Q: What does rev-vdW-DF2 give for NH/Cu(111) (supercell area of 0.9 nm²) (remark: the surface itself rearranges)?
A: The mean formation energy per adsorbate (6.7 per nm², against NH3(g) and H2(g)) is 0.87 eV and the mean formation energy per adsorbate (8.9 per nm², against NH3(g) and H2(g)) is 1.07 eV.

Q: What does rev-vdW-DF2 give for an adlayer of Cp on Al-terminated Al3Ti(110) (1.87 nm² cell) (remark: not checked against measurements)?
A: The mean formation energy per adsorbate (3.7 per nm², against CH4(g) and H2(g)) is 5.42 eV, the mean formation energy per adsorbate (4.3 per nm², against CH4(g) and H2(g)) is 5.46 eV and the mean formation energy per adsorbate (5.4 per nm², against CH4(g) and H2(g)) is 5.99 eV.

Task: estimate the rev-vdW-DF2 result for an adsorbed layer of (CH3)3CN on Al-terminated Al3Ta(110) (supercell area of 1.4 nm²) (remark: not checked against measurements; the surface itself rearranges; may be far too high, as forms that rebuild the surface were set aside).
Answer: mean formation energy per adsorbate (5.0 per nm², against CH4(g), NH3(g) and H2(g)) 3.20 eV

Q: What does rev-vdW-DF2 give for a layer of adsorbed C atoms on Mo/Si-terminated tetragonal MoSi2(110) (supercell area of 1.25 nm²) (remark: not checked against measurements; the surface itself rearranges; lies above a mixture of thinner and denser layers in rev-vdW-DF2; may be far too high, as forms that rebuild the surface were set aside)?
A: The mean formation energy per adsorbate (8.0 per nm², against CH4(g) and H2(g)) is 2.49 eV.

Q: What does r²SCAN+rVV10//rev-vdW-DF2 give for adsorbed layer of H atoms on Ir(211) (supercell area of 1.09 nm²)?
A: The mean formation energy per adsorbate (0.9 per nm², against H2(g)) is -0.92 eV, the mean formation energy per adsorbate (5.5 per nm², against H2(g)) is -0.95 eV, the mean formation energy per adsorbate (9.1 per nm², against H2(g)) is -0.81 eV, the mean formation energy per adsorbate (11.0 per nm², against H2(g)) is -0.78 eV, the mean formation energy per adsorbate (12.8 per nm², against H2(g)) is -0.72 eV and the mean formation energy per adsorbate (14.6 per nm², against H2(g)) is -0.68 eV.

Q: What does r²SCAN+rVV10//rev-vdW-DF2 give for Rh(111) with an adsorbed Me-amd layer (1.57 nm² cell, Me-amd: N,N'-dimethylacetamidinate) (remark: not checked against measurements; a forced packing, past saturation; the slab's lower magnetic state isn't used)?
A: The mean formation energy per adsorbate (4.5 per nm², against CH4(g), NH3(g) and H2(g)) is 4.41 eV.

Task: estimate the RPBE//rev-vdW-DF2 result for CH3C/Co(0001) (supercell area of 0.85 nm²) (remark: not checked against measurements).
Answer: mean formation energy per adsorbate (1.2 per nm², against CH4(g) and H2(g)) 2.09 eV, mean formation energy per adsorbate (3.5 per nm², against CH4(g) and H2(g)) 2.13 eV, mean formation energy per adsorbate (4.7 per nm², against CH4(g) and H2(g)) 2.16 eV, mean formation energy per adsorbate (5.9 per nm², against CH4(g) and H2(g)) 2.19 eV, mean formation energy per adsorbate (7.1 per nm², against CH4(g) and H2(g)) 2.22 eV and mean formation energy per adsorbate (8.2 per nm², against CH4(g) and H2(g)) 2.32 eV

Q: What does RPBE//rev-vdW-DF2 give for acac/Ru(10-15) (1.35 nm² cell, acac: acetylacetonate) (remark: not checked against measurements)?
A: The mean formation energy per adsorbate (0.7 per nm², against CH4(g), H2O(g) and H2(g)) is 5.17 eV, the mean formation energy per adsorbate (1.5 per nm², against CH4(g), H2O(g) and H2(g)) is 5.30 eV, the mean formation energy per adsorbate (2.2 per nm², against CH4(g), H2O(g) and H2(g)) is 5.75 eV, the mean formation energy per adsorbate (3.0 per nm², against CH4(g), H2O(g) and H2(g)) is 5.98 eV and the mean formation energy per adsorbate (4.4 per nm², against CH4(g), H2O(g) and H2(g)) is 6.76 eV.

Q: What does r²SCAN+rVV10//rev-vdW-DF2 give for an adlayer of CHC on Al/Ir-terminated IrAl(110) (1.02 nm² cell) (remark: not checked against measurements)?
A: The mean formation energy per adsorbate (6.8 per nm², against CH4(g) and H2(g)) is 3.59 eV, the mean formation energy per adsorbate (7.8 per nm², against CH4(g) and H2(g)) is 3.73 eV, the mean formation energy per adsorbate (8.8 per nm², against CH4(g) and H2(g)) is 3.95 eV and the mean formation energy per adsorbate (9.8 per nm², against CH4(g) and H2(g)) is 4.08 eV.

Q: What does r²SCAN+rVV10//rev-vdW-DF2 give for an adlayer of atomic F on Al/Ni-terminated NiAl(110) (0.94 nm² cell) (remark: not checked against measurements; the surface itself rearranges; at best metastable in rev-vdW-DF2)?
A: The mean formation energy per adsorbate (12.8 per nm², against F2(g)) is -4.04 eV.

Q: What does optB88-vdW//rev-vdW-DF2 give for an adlayer of TiCp on Si-terminated C54-TiSi2(111) (supercell area of 1.36 nm²) (remark: not checked against measurements; lies above a mixture of thinner and denser layers in rev-vdW-DF2)?
A: The mean formation energy per adsorbate (3.7 per nm², against Ti(s), CH4(g) and H2(g)) is 3.75 eV.

Task: estimate the rev-vdW-DF2 result for an adsorbed layer of CHC on Si-terminated NiSi2(111) (supercell area of 1.15 nm²) (remark: not checked against measurements).
Answer: mean formation energy per adsorbate (0.9 per nm², against CH4(g) and H2(g)) 3.74 eV

Q: What does RPBE//rev-vdW-DF2 give for an adlayer of CH3CH(CH3)O on Si/Ti-terminated Ti5Si3(0001) (1.44 nm² cell) (remark: not checked against measurements; its magnetic state may differ from rev-vdW-DF2's; the program warned about an electronic state)?
A: The mean formation energy per adsorbate (0.7 per nm², against CH4(g), H2O(g) and H2(g)) is 0.94 eV, the mean formation energy per adsorbate (1.4 per nm², against CH4(g), H2O(g) and H2(g)) is 0.97 eV, the mean formation energy per adsorbate (2.8 per nm², against CH4(g), H2O(g) and H2(g)) is 1.26 eV, the mean formation energy per adsorbate (3.5 per nm², against CH4(g), H2O(g) and H2(g)) is 1.46 eV, the mean formation energy per adsorbate (4.2 per nm², against CH4(g), H2O(g) and H2(g)) is 1.66 eV and the mean formation energy per adsorbate (4.9 per nm², against CH4(g), H2O(g) and H2(g)) is 1.92 eV.

Task: estimate the optB88-vdW//rev-vdW-DF2 result for an adlayer of atomic N on N-terminated ε-TaN(10-11) (supercell area of 1.12 nm²) (remark: not checked against measurements; the surface itself rearranges).
Answer: mean formation energy per adsorbate (7.1 per nm², against N2(g)) -0.55 eV and mean formation energy per adsorbate (10.7 per nm², against N2(g)) 0.13 eV

Q: What does RPBE//rev-vdW-DF2 give for C2H5/γ-TiAl(110) (Al-terminated) (supercell area of 1.37 nm²) (remark: not checked against measurements; the surface itself rearranges; at best metastable in rev-vdW-DF2; may be far too high, as forms that rebuild the surface were set aside)?
A: The mean formation energy per adsorbate (9.5 per nm², against CH4(g) and H2(g)) is 2.80 eV.

Q: What does rev-vdW-DF2 give for an adlayer of CN on Mo(111) (1.2 nm² cell) (remark: the surface itself rearranges)?
A: The mean formation energy per adsorbate (11.6 per nm², against CH4(g), NH3(g) and H2(g)) is 1.58 eV and the mean formation energy per adsorbate (15.0 per nm², against CH4(g), NH3(g) and H2(g)) is 1.90 eV.